Calculated properties

Si₄BC₄P [R3m, No. 160] by G0W0@r²SCAN => computed smallest direct gap from G0W0 with spin-orbit coupling 3.50 eV, smallest vertical gap minus band gap by single-shot GW including spin-orbit effects 1.60 eV
ZnSiSe₃ [Cm, No. 8], bands: hse06, direction: fastest, kelvin: 300, field: 100, length: 50 by ensemble Monte Carlo (on r²SCAN's valleys corrected by HSE06) (remark: with couplings borrowed from higher states, still rising where the simulation ends) => electron peak velocity v_peak 1.60 10⁷ cm/s